Crystal; Case; Functional; Distance from Mg to its nearest bonded O neighbour [Å]; Largest bonded Mg–O distance [Å]; Mg(surface)-N(adsorbate) bond distance [Å]
bare MgO(100); "surface Mg atom (bonded to 5 O, and to N of the adsorbate; 0.2 Å above the adsorbate-free surface's top heavy atom; one of 3 alike) beside intact adsorbed Zr(NMe2)4, coverage 0.71 per nm²"; r2SCAN+rVV10; 2.07; 2.24; 2.34